crystal  case  method  remark  result
surface dissociation step Hf(NH)Cl2* + * → HfNCl2* + H* on Hf/N-terminated HfN(100)  -  optB88-vdW//rev-vdW-DF2  the same calculation in rev-vdW-DF2 missed its lab check; the barrier may be too low, as DFT didn't follow the whole path  intrinsic activation energy of the surface step, from the adsorbed reactant 0.99 eV
decomposition of Si3H8* to SiH3SiH2* + SiH3* on t-MoSi2(112) with Si termination and a precoverage of 5.6 I/nm²  periodic surface cell of 1.24 square nanometres  RPBE//rev-vdW-DF2  the surface itself rearranges; the layer rearranges into a higher form than its reference, and a lower one may exist; the barrier may be far too high, as the path may not begin at the reactant's lowest pose; the search may have missed a lower arrangement of the layer; only an estimate, as no saddle converged  reverse Ea relative to isolated adsorbed products 2.52 eV